First-principles data

initially bare bixbyite Y2O3(111) surface after replacement of 3.1 O/nm² with Br (2 Br per O replaced), cell area 1.94 nm²
functional: r²SCAN+rVV10
remark: a rebuilt layer, which a real surface needn't reach; from a provisional projection
mean ICOHP of the intact back bonds to O before the modification (surface Y bonded to 2 Br of the added atoms): -3.70 eV
mean ICOHP of the intact back bonds to O after the modification (surface Y bonded to 2 Br of the added atoms): -3.83 eV

wurtzite GaN (space group P63mc), Ge on Ga's site next to Mn on Ga's site, charge 0, spin 5/2, about C1 symmetry, nucleus: Ga with 4 N at 1.91 to 1.96 Å, 3.18 Å from the atom with the most spin, the higher in isotropic coupling's size of 2 such
functional: HSE06
remark: the isotropic part lacks core polarization
isotropic ⁶⁹Ga hyperfine coupling a: 8.80 MHz
axial ⁶⁹Ga hyperfine coupling b (A∥ = a + 2b): 0.65 MHz

(EtCp)2Ru/Ta(110), bare surface, intact molecule, surface coverage 0.81 nm^-2
functional: vdW-DF2
remark: the same calculation in r2SCAN+rVV10 missed its lab check; partly dissociated, with a bond stretched by over 18%; at best metastable, as a reacted form is lower in r2SCAN+rVV10
adsorption energy (negative if bound): -2.73 eV

Pd (space group Fm-3m, no. 225), bound vacancy–fluorine pair, F coordinated by 12 Pd, vacancy formation energy included, F referenced to gas-phase F2
functional: PBEsol on rescaled r²SCAN geometries
remark: not checked against measurements; run without spin, though r2SCAN would give the crystal moments
solution energy (without zero-point energy): 0.39 eV
solution energy (with zero-point energy from r2SCAN): 0.37 eV

amorphous oxide with a metal composition of In:Ga:Zn = 4:1:1, In atom (bonded to 6 O; to 5 O without the defect; 3.78 Å from the defect) at an O vacancy (charge +2; the missing O was bonded to 2 In and 1 Zn; nearest metals In at 2.3 Å, Zn at 2.4 Å, In at 2.6 Å, Zn at 2.9 Å and In at 3.1 Å)
functional: HSE06 on r²SCAN geometries
remark: such values missed their lab check, which had only other elements; a learned potential made the glass
quadrupole coupling C_Q of ¹¹⁵In: -244 MHz

hydroxylated (101) face of α-cristobalite SiO2 with 4.9 OH nm⁻² present as single silanols, band of the Si-O stretch of OH bonded to Si (mixed with the bend of OH bonded to Si; motion of the slab's own bonds; the lower in wavenumber of 2 such; 2 modes per cell) at the reacting site before the step O-MoOCl3* + NH3 → O-MoOCl2(NH2)* + HCl (earlier: MoOCl4 binds at O-H and loses Cl as HCl), simulation cell of 1.6 nm²
functional: rev-vdW-DF2
remark: such values missed their lab check in r2SCAN+rVV10; less sure, as it couples to atoms that were held
harmonic wavenumber (intensity-weighted mean): 863 cm-1

amorphous In-Zn mixed oxide with a molar In-to-Zn ratio of 2:1, O atom (neighbours In at 2.10 Å (which has 5 O), In at 2.12 Å (4 O), Zn at 2.18 Å (4 O), In at 2.27 Å (5 O); 2.89 Å from the defect) at an O vacancy (charge 0; the missing O was bonded to 3 In and 1 Zn; nearest metals In at 1.2 Å, In at 2.2 Å, In at 2.4 Å, Zn at 2.6 Å and In at 3.6 Å)
functional: r²SCAN with half a core hole
remark: such values missed their lab check; a learned potential made the glass; it may ionize in a larger cell
shift of the onset of the O K-edge absorption (relative to the same atom without the defect): -0.04 eV
shift of the centroid of the O K-edge absorption (relative to the same atom without the defect): -0.11 eV

amorphous oxide with a metal composition of In:Ga:Zn = 10:1:1, O atom (bonded to 3 In and 1 Zn; 3.17 Å from the defect) at an O vacancy (charge +2; the missing O was bonded to 2 In and 2 Zn; nearest metals Zn at 2.2 Å, In at 2.3 Å, In at 2.5 Å, Zn at 2.5 Å and In at 3.4 Å)
functional: r2SCAN
remark: not checked against measurements; a learned potential made the glass; without the cell's charged background, about 0.2 eV higher per unit of positive charge; with the core hole its sign may differ
initial-state O 1s binding-energy shift (relative to its element's mean in the defect-free film): 0.26 eV
initial-state O 1s binding-energy shift (relative to the same atom without the defect): -0.19 eV